First-principles data

* Co₂InGe₂ [C2/m]: DFT (LDA) DOS within ~0.4 eV of EF 0.467 states/eV per atom